First-principles data

r²SCAN predicts that ScZr9In2 (P4/mmm) has a DOS at EF of 1.04 per eV per atom.

r²SCAN predicts that Ca6CuAg5 (Cmmm) has a real part of the relative permittivity at 633 nm of -9.9 and an imaginary part of the dielectric function at 633 nm of 9.1.

r2SCAN+rVV10 predicts that Al1 Au1 S2 (Cmme) has an electron effective mass m* of 0.41 m₀.

r2SCAN+U gives Mn1 Na4 O6 Sb1 (P1) a hole effective mass mh* at 8° to the [1−10] axis of 2.0 m₀, a hole effective mass mh* at 9° to the [110] axis of 14 m₀ and an effective hole mass along a direction tilted 12° from the normal to the a–b plane of 15 m₀.

r²SCAN gives Nb1 Ni1 Pd1 Ta1 (P4mm) a maximum ρλ over the transport axes of 17.6 ×10⁻¹⁶ Ω m².

HSE06 gives Co3 Cr4 O24 P6 (P-1) a calculated band gap of 3.98 eV.

r2SCAN+rVV10 gives C18H48GeSi3Sn (R3) an electron mass m* in the basal (ab) plane of 0.86 m₀ and an electron effective mass me* along the c direction of 1.2 m₀.

r2SCAN shifted to the HSE06 gap gives Ca1 Ga3 La1 O7 (P21) a refractive index in the long-wavelength limit of 1.81, an ion-clamped dielectric constant of 3.27, a RI at 589 nm of 1.84, an optical birefringence (λ → ∞) of 0.028, a birefringence (λ = 589 nm) of 0.028 and an Abbe number of 43.

r2SCAN+U predicts that Fr3Co2F7 (I4/mmm) has a dNN(Co–F) of 1.99 Å and a dNN(Fr–F) of 3.04 Å.

r²SCAN gives Pd12 Sc3 Ta1 (P4/mmm) an enthalpy of formation of -0.79 eV/atom.

r2SCAN+U+rVV10 predicts that Cl8 Cs1 Tl2 W1 (P2/m) has an electron effective mass m* of 3.20 m₀.

r²SCAN gives Ni9 Sc1 Sr2 (R-3m) a maximum ρλ over the transport axes of 26.4 ×10⁻¹⁶ Ω m² and a transport spin polarization Pt of 0.0 %.